α-Ge$_3$N$_4$, uniaxial strain ∥ [11$\bar{2}$0]: +2.4% by r2SCAN meta-GGA => static relative permittivity 9.2 [experiment: Ge3N4 (phase not stated): static permittivity = 6.5 (film)]
Rb2Li4PSb (Pmm2) by PBEsol+D4 (remark: doubtful) => static relative permittivity 11.5
ordered TiPtGe$_{0.5}$Sn$_{0.5}$ (R3m) by DFT (PBEsol) (remark: doubtful) => static relative permittivity 25.0
CaCdSn$_2$P$_4$ (I$\bar{4}$) by DFT (PBEsol) (remark: doubtful) => static relative permittivity 13.7
α-CaF$_2$, uniaxial strain ∥ [110]: +2% by r2SCAN meta-GGA => static relative permittivity 7.4 [experiment: unstrained CaF2 (Fm-3m): static permittivity = 6.76 (at 0.1 MHz)]
ordered Ga$_{0.75}$Al$_{0.25}$P$_{0.25}$As$_{0.75}$ (Pmm2), uniaxial strain ∥ [010]: +1.5% by r2SCAN meta-GGA => static relative permittivity 12.3
MgBeHg$_2$S$_4$ (I$\bar{4}$2m) by r2SCAN meta-GGA => static relative permittivity 13.7
YN (P63/mmc), +1.5% shear strain between [1-100] and [11-20] by DFT (PBEsol) (remark: doubtful) => static relative permittivity 67.0
SrCaNI (P$\bar{3}$m1), (0001) plane strained biaxially by -1.5%, remaining dimensions unchanged by r2SCAN meta-GGA => static relative permittivity 13.3
Mg$_2$CdO$_3$ (P$\bar{3}$m1) by r2SCAN meta-GGA => static relative permittivity 13.0
Ga$_2$AlAsS$_3$ (Cm) by DFT (PBEsol) (remark: doubtful) => static relative permittivity 10.4
MgLi2SiTe4 (I-42m), -2% uniaxial strain along [100] by r2SCAN meta-GGA => static relative permittivity 7.7
LiTlGeF$_6$ (P312) by r2SCAN meta-GGA => static relative permittivity 7.6
ordered In$_{0.4}$Al$_{0.6}$P$_{0.2}$As$_{0.8}$ (I$\bar{4}$m2), at 8 GPa by r2SCAN meta-GGA => static relative permittivity 10.8
K5RbOTe2 (I4mm) by r2SCAN meta-GGA => static relative permittivity 9.1
GaPbIO6 (P312), -0.5% biaxial strain in the (0001) plane by DFT (PBEsol) => static relative permittivity 17.5
Sr$_2$GeO$_4$ (I4/mmm), (001) plane strained biaxially by +2%, remaining dimensions unchanged by DFT (PBEsol) => static relative permittivity 22.8
NaMg$_2$AlS$_4$ (I$\bar{4}$2m), (100) biaxial strain, ε = +2.4% by r2SCAN meta-GGA => static relative permittivity 6.4
HgSiF6 (R-3), on the lattice of HgGeF6 by r2SCAN meta-GGA => static relative permittivity 6.7
ordered CdSiP$_{1.5}$As$_{0.5}$ (C2) by DFT (PBEsol) (remark: doubtful) => static relative permittivity 14.0
ordered ZnSe$_{0.6}$S$_{0.2}$Te$_{0.2}$ (Cm) by DFT (PBEsol) (remark: doubtful) => static relative permittivity 10.5
Ba$_2$AuAs (R$\bar{3}$m) by DFT (PBEsol) (remark: doubtful) => static relative permittivity 21.1
Mg2SnSiN4 (I-42m), at 4 GPa by r2SCAN meta-GGA => static relative permittivity 8.7
Ba$_2$OTe (P4/nmm), [001]–[100] shear strain: +4.5% by r2SCAN meta-GGA => static relative permittivity 15.9
CdGa$_2$Se$_2$Te$_2$ (C2) by r2SCAN meta-GGA => static relative permittivity 10.8
RbPbIrH$_6$ (P3m1) by DFT (PBEsol) => static relative permittivity 20.5
BeCdZn$_2$S$_4$ (R3m), (0001) biaxial strain, ε = -3% by r2SCAN meta-GGA => static relative permittivity 8.5
La$_2$GeMoO$_8$ (I$\bar{4}$), (001) biaxial strain, ε = +0.8% by r2SCAN meta-GGA => static relative permittivity 16.4
KCuCl$_2$ (R$\bar{3}$m), (0001) biaxial strain, ε = +2% by DFT (PBEsol) => static relative permittivity 3.6
Li$_2$PdO$_3$ (C2/m) by r2SCAN meta-GGA => static relative permittivity 17.4
BaSb2Al2O7 (R32), +2.4% uniaxial strain along [11-20] by r2SCAN meta-GGA => static relative permittivity 8.4
KPtO$_6$I (P312), (11$\bar{2}$0) biaxial strain, ε = +1.5% by r2SCAN meta-GGA => static relative permittivity 7.0